According to TASK, a missing C atom near the SiO₂/4H-SiC(1-100) interface (d = 0.2 Å into 4H-SiC (interface 1), bonds to 1 O + 3 Si) (remark: one site in one model; one charge is only metastable; the defect moves or rebonds away from this site; its rebonding leaves an atom further out short of a bond; not converged with the cell's size; the same calculation in HSE06 missed its lab check) has a 0/-2 CTL referenced to the 4H-SiC VBM of 3.53 eV and a -1/-2 CTL referenced to the 4H-SiC VBM of 3.39 eV.
According to TASK, interstitial O near the interface of Al2O3 on 4H-SiC(0001) (5.0 Å into the 4H-SiC from interface 2, the C face, (000-1), of 4H-SiC against Al2O3, bonded to 1 C + 2 Si at charge +2, bonded to 3 Si at charge -2) (remark: one site in one model; one charge is only metastable; the same calculation in HSE06 missed its lab check) has a +2/+1 CTL referenced to the 4H-SiC VBM of -0.49 eV and a +1/0 CTL referenced to the 4H-SiC VBM of -0.22 eV.